r²SCAN+rVV10 with HSE06 band edges gives a fluorine-for-oxygen substitution in Sn2O3 (ditin trioxide) (R-3) (remark: further charges may be stable) a luminescence band width at 300 K for capture of an electron by the defect with charge 0 of 0.64 eV.
r²SCAN with HSE06 band edges gives a chromium-for-niobium substitution in Bi7Nb3O18 (P1) (Wyckoff site 1a, x = 0.83, y = 0.64, z = 0.79) a N_unpaired (q = +1) of 0.00, a N_unpaired (q = 0) of 1, a N_unpaired (q = -1) of 2 and a N_unpaired (q = -2) of 3.
r²SCAN with HSE06 band edges gives a phosphorus-for-silicon substitution in SrMgSi (Pnma) (growth conditions giving the lowest defect formation energy) a formation energy at the VBM for charge state +1 of 0.14 eV and a formation energy at the VBM for charge state 0 of 0.48 eV.
r2SCAN predicts that a random substitutional alloy of SrGa3AlO7 (C2/c) has a mean separation between nearest-neighbor gallium and oxygen atoms of 1.84 Å and a mean separation between nearest-neighbor aluminum and oxygen atoms of 1.77 Å.
r²SCAN with HSE06 band edges gives a selenium monovacancy in Zn3SeS2 (Cc) (remark: further charges may be stable) an E_ZPL (electron capture, initial charge +1) of 1.83 eV, a lattice relaxation energy for electron capture by the +1 charge state of 1.17 eV, a ⟨ħω⟩ (e⁻ capture, initial q = +1) of 14 meV, a lower bound on the Huang–Rhys factor S for electron capture in charge state +1 of 85.6, a classical NMP barrier (e⁻ capture, initial charge state +1) of 0.09 eV and an emission peak energy for radiative electron capture in charge state +1 of 0.66 eV.
HSE06 predicts that P vacancy in In7GaP8 (F-43m) (site 16e at 0.88 0.88 0.88) (remark: further charges may be stable) has a transition level ε(−1/+1) measured from the VBM of 1.12 eV and a transition level ε(−1/+1) measured down from the CBM of 0.28 eV.
r2SCAN gives the (01-11) face of Ba3CaRu2O9 (P-3m1) (terminated by O over Ba3O, from the bulk band edges) a valence band maximum below the vacuum level of 3.5 eV.
r²SCAN with HSE06 band edges predicts that a chromium-for-calcium substitution in Ca2Ge (dicalcium germanide) (Fm-3m) has a transition level ε(+1/+2) measured from the VBM of 0.14 eV, a transition level ε(+1/+2) measured down from the CBM of 0.89 eV, a transition level ε(0/+1) measured from the VBM of 0.42 eV, a transition level ε(0/+1) measured down from the CBM of 0.61 eV, a transition level ε(−1/0) measured from the VBM of 0.70 eV and a transition level ε(−1/0) measured down from the CBM of 0.33 eV.